First-principles data

## perovskite KNbO3, (001) film at +2% biaxial strain, space group Amm2, pseudocubic axes a ≤ b
GGA-PBEsol results
remark: not checked against measurements
site-averaged Nb polar displacement δ_a: 0.161 Å
mean polar displacement Δ_Nb along b: 0.161 Å
average Nb polar off-centering along c: 0.000 Å

## NaNbO3 (perovskite), sp. gr. R3c, zero applied stress, pseudo-cubic basis with c ≥ b ≥ a
GGA-PBEsol results
remark: not checked against measurements; functionals give different space groups
site-averaged Nb polar displacement δ_a: 0.115 Å
mean polar displacement Δ_Nb along b: 0.115 Å
average Nb polar off-centering along c: 0.115 Å